DFT results

crystal & space group & functional & remark & enthalpy of mixing ΔH$_{mix}$ from the C2/m end members Sr$_{2}$MgTeO$_{6}$ and Ca$_{2}$MgTeO$_{6}$ [meV atom⁻¹] \\
\hline
MgCaSrTeO$_{6}$ & Cm & r²SCAN & doubtful: the cell and its end members may not have kept one structure & 9.912 \\